Simulation summary

According to PET-MAD-S 1.6 (machine-learned potential), a neutral missing zirconium atom in tetragonal Zr2VSi2 (space group P4/mbm, #127) (relative to the pure elements, supercell of 30 atoms) has a ΔEf of 4.60 eV.
According to HSE06 hybrid DFT, a neutral missing iron atom in triclinic Fe4Pt5Ni4 (space group P-1, #2) (relative to the pure elements, supercell of 26 atoms) (remark: doubtful: it includes the strain energy of another functional's geometry) has a ΔEf of 1.68 eV.
According to PET-OMAD-S (machine-learned potential), a neutral selenium antisite on the sulfur site (site 2 of 3) in monoclinic Pb7S3Se4 (space group Cm, #8) (relative to the pure elements, supercell of 42 atoms) has a ΔEf of 0.05 eV.
At the HSE06 hybrid DFT level, a neutral missing copper atom in tetragonal Zr3NbCu2 (space group P4/mmm, #123) (relative to the pure elements, supercell of 24 atoms) (remark: doubtful: it includes the strain energy of another functional's geometry) shows a ΔEf of 1.29 eV.